Computed values

compound  space group  system  theory  remark  result
tetragonal TaV2W3  P4/mmm  Nb-on-W substitution (Nb_W) (next to 8 V and 6 W), 1 in 12  AM05  -  density of states within about 0.4 eV of the Fermi level 0.895 states/eV per atom
rhombohedral MgN2V (10-10) surface  R-3m  4.2 Å film  mBEEF  doubtful: it includes the strain energy of another functional's geometry  surface energy 3.07 J/m2
rhombohedral chromium gallium carbide (Cr2GaC)  R-3m  -  TM  -  density of states within about 0.2 eV of the Fermi level 0.624 states/eV per atom; mean Fermi velocity 2.621 10⁵ m/s; spin polarisation near the Fermi level -14.43 %; largest spin moment on one atom 0.889 μB
monoclinic Mo3Si4WZr4  C2/m  -  DFT (PBEsol)  -  calculated band gap 0.00 eV
cubic CrH6Sc2  Fm-3m  -  HSE06 hybrid DFT  -  energy of formation -0.51 eV/atom
tetragonal HfSi2Ti2 (101) surface  P4/mbm  9.0 Å film  r2SCAN meta-GGA  -  density of states within about 0.2 eV of the Fermi level 0.805 states/eV per atom
rhombohedral O12Sc6Ta (10-11) surface  R-3  11.8 Å film  r²SCAN+rVV10  -  density of states within about 0.2 eV of the Fermi level 0.445 states/eV per atom
orthorhombic MgO3V  Cmcm  -  DFT-LDA  -  largest spin moment on one atom 1.102 μB
monoclinic Ga2GeLaPd  C2  -  mBEEF  -  density of states within about 0.4 eV of the Fermi level 0.264 states/eV per atom
monoclinic bismuth selenide (Bi2Se3)  P2_1/m  neutral Se-on-Bi antisite defect (Se_Bi) (site 2 of 2), 40-atom cell, Se-rich  WC  doubtful: it includes the strain energy of another functional's geometry  defect formation energy 1.15 eV
monoclinic CSi5Sn2 (010) surface  Cm  7.7 Å film  PET-OMAD-S (machine-learned potential)  -  surface energy 1.15 J/m2
monoclinic AlGaLa2O6  P2_1/c  -  mBEEF  doubtful: it includes the strain energy of another functional's geometry  energy of mixing from LaGaO3 and LaAlO3 in the Pnma structure 3.479 meV/atom
Au6Cu5  Immm  -  DFT (PBEsol)  -  lowest optical phonon at the zone centre (negative if imaginary) 52.75 cm⁻¹
monoclinic BGa4NP4 (010) surface  Cm  7.2 Å film  DFT (PBEsol)  -  electron affinity 4.20 eV
ErS  Fm-3m  -  HSE06 hybrid DFT  not the ground state  calculated band gap 0.00 eV
monoclinic Ag2BaSb2Se6Sr  Pm  -  PET-OMat-S+D3(BJ) (machine-learned potential)  -  transverse speed of sound in a polycrystal 1.655 km/s; elastic Debye temperature 185.5 K